At the HSE level, InGa4PAs4 (R3m) (at 2 GPa) (remark: without LO-TO splitting) shows a top optical phonon of 376 cm-1.